surface reaction CH₃C(O)₂CHC(CH)O* + O* ⟶ CH₃C(O)₂CHC(C)O* + OH* on the Rh(100) slab
functional: harmonic transition-state theory on RPBE//rev-vdW-DF2
log10 of the forward reaction rate per site in s⁻¹ at unit coverages and 200 °C: 2.3
log10 of the forward reaction rate per site in s⁻¹ at unit coverages and 300 °C: 4.1
log10 of the forward reaction rate per site in s⁻¹ at unit coverages and 400 °C: 5.4
common logarithm of the rate constant of the back reaction in s⁻¹ per site, at 300 °C and unit coverages: 1.2

amorphous Si3N4 with 4.3 NH2 and 4.3 NH per nm², band of the antisymmetric Si-C stretch of CH3 bonded to Si (mixed with the antisymmetric Si-N stretch of N bonded to three Si; the higher in wavenumber of 2 such; one mode per cell) at the reacting site after the step N-H* + SiMe3(NMe2) → N-SiMe3* + HNMe2, 1.2 nm² cell
functional: DFT-PBEsol
remark: not checked against measurements; one small patch, and a learned potential made the glass; the product may have lower forms; less sure, as it couples to atoms that were held
out-of-plane IR intensity per cell: 0.3 km/mol

gas-phase dissociative ionization e⁻ + Hf(allyl)(NMe2)3 → Hf(allyl)(NMe2)2⁺ + NMe2 + 2 e⁻
functional: PBE0-D3(BJ)//ωB97X-D3(BJ)
remark: not checked against measurements
thermochemical reaction threshold ΔE(0 K): 8.76 eV

4H-silicon carbide, F replacing C paired with vanadium replacing Si, 4H polytype, charge 0, spin 1, on the hexagonal site of Si and the quasi-cubic site of C, about Cs symmetry, nucleus: F with 1 Si at 1.65 Å and 1 V at 1.95 Å, part of the defect, 1.95 Å from the atom with the most spin
functional: hybrid DFT (HSE06)
local spin population from Voronoi analysis: 0.044 electrons
atomic p spin population ρ_p (PAW sphere): 0.008 electrons

SiO₂ over Si₃N₄, N atom (bonded to 2 Si at 1.62 to 1.65 Å with an angle of 135°; 3.4 Å from the defect's centre; 2.6 Å into the amorphous Si3N4 from the interface) at a Si dangling bond (backed by two N and one O) with As in place of the Si (charge -1; spin moment 1 μB; 0.1 Å into the amorphous Si3N4 from the interface) in a stack
functional: PBEsol ΔSCF on HSE06 geometries
remark: atoms' shifts narrowly missed their lab check; one small model of the interface
N 1s binding-energy shift excluding final-state screening, vs. the same atom with no defect: -2.18 eV
N 1s chemical shift due to final-state effects, relative to the same atom in the defect-free system: -0.17 eV

CH₃CH₂I(ads) → CH₃CHI(ads) + H(ads) on Ru(0001) with 1.3 nm⁻² of preadsorbed hexafluoroacetylacetonate, 1.59 nm² cell, hfac: hexafluoroacetylacetonate
functional: harmonic transition-state theory on rev-vdW-DF2
remark: this method missed its lab check on clean surfaces' barriers; any barrier to entering the layer is left out; only an estimate, as no saddle converged; further bonds break past the saddle
log10 of the reactive uptake coefficient at 300 °C, excluding site blocking by the layer: 0.0

(111) facet of MgO, hydroxylated to 13.1 bridging OH per nm², C atom (in C5H7O2, which has no bond to the surface; bonded to O and 2 C; one of 2 alike) of reacted acetylacetone (enol) (split into C5H7O2 (with no bond to the surface) and H (on O)), coverage = 1.09/nm2
functional: r2SCAN on r2SCAN+rVV10 geometries
remark: other products may be lower
net Bader charge of the carbon atom in the ground state: 0.81 e

H interstitial near where pseudomorphic In₀.₅Ga₀.₅As meets the (001) face of InP, 3.1 Å into In₀.₅Ga₀.₅As from interface 1, bonded to 1 As in charge state +1 and to 1 Ga in charge state -1
functional: HISS
remark: one site in one model; the same calculation in HSE06 missed its lab check
defect effective U parameter centered on charge state 0: -0.67 eV